Calculated properties

| Crystal | Space group | System | Functional | Remark | Result |
|---|---|---|---|---|---|
| Bi2 O2 S3 Sr2 | No. 12 | - | HSE06 | - | calculated band gap 2.1 eV |
| Al1 Ga1 N7 Sc5 | No. 160 | -0.5% biaxial strain in the (0001) plane | PBEsol | - | V/N 10 Å3/atom |
| C6 F4 I2 | No. 14 | +2% biaxial strain in the (001) plane, other dimensions held | HSE06+D3 | - | calculated band gap 4.0 eV |
| Fe7 Ir1 | No. 139 | - | SevenNet-0 (machine-learned potential) | without LO-TO splitting | ω<sub>max</sub>(Γ) 227 1/cm |